First-principles data

According to DFT-PBE, Cd2SSe in R3m (R3m order with 38% unlike pairs) has a relative energy vs. the R3m ordering with 25% heteroatomic pairs of 0.164 meV per atom.